First-principles data

DFT-r2SCAN gives SrMg₃Au₃ intermetallic (P6₃/m) a formation energy of -0.6 eV/atom. r2SCAN + spin-orbit coupling gives TaAg₃Se₃S (R3m) a r2SCAN gap with the coupling of 1.89 eV. DFT-HSE06 gives Cs2AlF5 (Pmn21) a calculated least direct gap of 8.12 eV and a calculated band gap with spin-orbit coupling of 8.08 eV. DFT-r2SCAN predicts that Y₂ScPd₅Al₂ intermetallic (P4/mbm) has a wavelength (dip in reflectance) of 430 nm and a reflectance (dip in reflectance) of 30 %. DFT-r2SCAN gives Ca3Tl2Pb (Cmmm) a resistivity times mean free path along worst axis of 17.5 ×10⁻¹⁶ Ω m². DFT-r2SCAN gives MnNi₅Se (manganese nickel selenide) (P4/mmm) a formation energy of -0.1 eV/atom. DFT-r2SCAN predicts that ZrNb₂Tc₃ intermetallic (P4/mmm) has an electrons per atom (filled shells, Zr 4d) of 3.0, a band centre from the Fermi level (filled shells, Zr 4d) of -2.19 eV, an electrons per atom (filled shells, Nb 4d) of 4.1, a band centre from the Fermi level (filled shells, Nb 4d) of -2.65 eV, an electrons per atom (filled shells, Tc 4d) of 6.2 and a band centre from the Fermi level (filled shells, Tc 4d) of -2.22 eV. r2SCAN+rVV10 gives C8H12Cl2N2O2 (P-1) a volume of 10 Å³/atom. r2SCAN+rVV10 gives bismuth diselenide (C2/m) an electrons per atom (filled shells, Bi 6s) of 1.9, a band centre from the valence band top (filled shells, Bi 6s) of -10.23 eV, an electrons per atom (filled shells, Bi 6p) of 2.3, an electrons per atom (filled shells, Se 4p) of 4.4 and a band centre from the valence band top (filled shells, Se 4p) of -2.27 eV. DFT-r2SCAN predicts that Ti8NiZn3 (P4/mmm) has a bulk modulus of 128 GPa. DFT-r2SCAN predicts that ZrAgAu (P21/m) has a resistivity times mean free path along worst axis of 103 ×10⁻¹⁶ Ω m². DFT-HSE06 gives CsLi₂O₃H₃ (P2₁/m) a calculated band gap of 6.2 eV.